Formula, Space group, Case, Functional, Remark, EA [eV]
double perovskite Sr2NiUO6, -, "(001) surface plane, 2 O termination above NiU, from the bulk band edges", r²SCAN+U, -, 2.43
stannite Cu2MnSnSe4, -, "(103) surface plane, Se termination above Mn, from the bulk band edges", HSE, -, 5.16
NaTmS2, R-3m, "(10-14) surface, ending in S over NaTm, from the bulk band edges", HSE, 4f levels left out, 2.56
SrGa2Se4, Cccm, "(011) surface plane, 2 Se termination above Ga, from the bulk band edges", HSE, -, 3.76
CuInTeS, Cc, "(110) surface plane, Cu termination above S, from the bulk band edges", r²SCAN+rVV10, -, 4.82
SrCaCu2As2, P-3m1, "(10-11) surface plane, half a layer of Ca termination above Cu, from the bulk band edges", HSE, -, 1.91
Sr3Si2As4, C2/c, "(11-1) surface plane, SrAs termination above Sr, from the bulk band edges", r²SCAN+rVV10, -, 1.59
BeSnAsP, I212121, "(110) surface, ending in P over BeSn, from the bulk band edges", r²SCAN, -, 4.18
tetragonal YNbO4, I4_1/a, "(101) surface plane, YO termination above O, O, Nb, O, O, Nb, O, O, YO and O, from the bulk band edges", HSE, -, 1.05
Ge3(PO4)F3, P1, "(1-11) surface, ending in F (out of OF) over O, from the bulk band edges", HSE, -, 2.56
HoFeO3 perovskite, -, "(001) surface plane, O termination above 2 O and Ho, from the bulk band edges", HSE, 4f levels left out, 2.41
Ba2ZnAs2, Ibam, "(010) surface, ending in Ba over As, from the bulk band edges", HSE, -, 1.74
Na2PtC2, P-3m1, "(10-10) surface plane, Na termination above PtC2, from the bulk band edges", r²SCAN, -, 2.56
rhodonite (MnSiO3), P-1, "(1-11) surface plane, O (out of MnO2) termination above Mn (out of MnSiO2), O (out of MnO), Mn (out of MnO), SiO2 (out of MnSiO2), O, MnO (out of MnO2) and MnSiO, from the bulk band edges", HSE, -, 2.15
RbY(SeO3)Cl2, P-1, "(011) surface, ending in Cl over O, from the bulk band edges", HSE, -, 2.31
Co2IrO6, P4_2/mnm, "(101) surface plane, O termination above Co, O and O, from the bulk band edges", r²SCAN+U, -, 5.66
BaCrF6, C2/m, "(11-1) surface, ending in 2 F over BaCrF2, from the bulk band edges", r²SCAN+U, -, 7.05
PtSnO4, I4_1md, "(110) surface plane, 2 O termination above PtSn, from the bulk band edges", r²SCAN, -, 5.80
ZnIn2TeSe3, P1, "(001) surface plane, half a layer of In termination above 2 Se, from the bulk band edges", HSE, -, 4.36
Ca2SnSe3, P-3m1, "(0001) surface plane, half a layer of Sn termination above Se, from the bulk band edges", HSE, -, 2.64
Rb4CaBr6, R-3c, "(10-11) surface plane, Br termination above half a layer of Rb and Rb, from the bulk band edges", r²SCAN+rVV10, -, 1.17
GaS2, P-1, "(010) surface plane, S termination above S and 2 Ga, from the bulk band edges", HSE, -, 3.66
Sc3MoO6, R-3, "(11-20) surface plane, O termination above Sc, from the bulk band edges", r²SCAN+U, -, 1.79
CsYMo2O8, P2/c, "(100) surface plane, half a layer of Cs termination above O, from the bulk band edges", r²SCAN, -, 1.27